| Formula | Space group | System | Theory | Remark | Result |
|---|---|---|---|---|---|
| CuFe3Sb4Te4 | Pm, No. 6 | - | AM05 | not the ground state | average DOS within approximately ±0.4 eV of the Fermi level 0.918 states/eV per atom; spin polarization near the Fermi level -76.64 %; largest local spin magnetic moment μ_spin 2.755 μB |
| GaHg3Sr2Ba2 | Pmm2, No. 25 | 1/1 superlattice | rMS-RPBEl | - | average DOS within approximately ±0.4 eV of the Fermi level 0.828 states/eV per atom |
| Co2ZnSi | P4/mmm | - | r2SCAN | - | average DOS within approximately ±0.4 eV of the Fermi level 0.474 states/eV per atom |
| SnPd4Ca2GeSi2 | P4mm, No. 99 | 1/1 superlattice | PBEsol | - | average DOS within approximately ±0.4 eV of the Fermi level 0.506 states/eV per atom |